Calculated properties

The reaction GeH4 → GeH3* + H* (opening one of the surface's Si-Si bonds) on Si(100)-(2×1), with one Cl on each dimer atom (1.18 nm² cell) was studied in ωB97M-V//r2SCAN+rVV10 (remark: r2SCAN+rVV10 missed its lab check on barriers; an approximate top, which may be no true saddle), where its activation barrier (from the adsorbed state) equals 2.35 eV and its transition-state energy (relative to the separated reactants) equals 2.19 eV.

Within ωB97M-V//r2SCAN+rVV10, the reaction O-H* + RuCp2 → O-Ru(C5H5)* + CpH (first ligand exchange) on hydroxylated monoclinic HfO₂(-111) surface with terminal and bridging OH densities of 2.3 and 2.3 nm⁻², respectively (1.31 nm² cell) (remark: r2SCAN+rVV10 missed its lab check on barriers; the reference surface relaxed to a lower form) is found to have an activation barrier (from the adsorbed state) of 2.21 eV, a transition-state energy (relative to the separated reactants) of 1.36 eV, a reverse barrier (from the adsorbed products) of 0.56 eV and an overall barrier (largest rise from any state to a later one, desorption included) of 3.10 eV.

The reaction O-H* + O-SiCl3* → (O)2SiCl2* + HCl (later ligand exchange; following O-H* + SiCl4 → O-SiCl3* + HCl; the grafted Si is bonded to one O of the surface) on OH-terminated amorphous SiO₂ (4.1 OH/nm²) (1.45 nm² cell) was studied in RPBE//r2SCAN+rVV10 (remark: r2SCAN+rVV10 missed its lab check on barriers; one patch of a glass that a learned potential made), where its activation barrier equals 1.38 eV and its reverse barrier (from the adsorbed products) equals 1.26 eV.

Within rev-vdW-DF2//r2SCAN+rVV10, the reaction Ru(chd)(CO)2* + H2 → Ru(chd)(CO)(H2)* + CO (with the co-reactant's H-H bond parted) on amorphous Si3N4 with 4.3 NH2 and 4.3 NH per nm², carrying the product of Ru(chd)(CO)3 → Ru(chd)(CO)2* + CO (1.16 nm² cell) (remark: not checked against measurements; a lower path may exist; its edge-sharing tetrahedra may be unusually reactive; one patch of a glass that a learned potential made; the slab has a lower form) is found to have an activation barrier (from the adsorbed state) of 1.89 eV and a transition-state energy (relative to the separated reactants) of 1.71 eV.

The reaction SiH2CH3* + H* → SiH2* + CH4(g) (elimination from an adsorbed fragment; the group's CH3 leaves with the other site's H) at the two atoms of one dimer (Ge-SiH2CH3 and Ge-H) on otherwise hydrogen-covered silicon (001)-(2×1) surface (2.36 nm² cell) was studied in ωB97M-V//r2SCAN+rVV10 (remark: not checked against measurements), where its activation barrier equals 2.79 eV.